Computed values

compound & space group & theory & calculated density [g/cc] & mean nearest-neighbor separation [Å] & length of lattice vector a [Å] & lattice parameter c [Å] & mean first-shell distance at the Se site [Å] \\
\hline
ordered K$_{0.5}$Li$_{0.5}$NbSe$_{3}$ & R3, No. 146 & PBEsol & 4.123 & 2.561 & 6.372 & 24.24 & 2.598 \\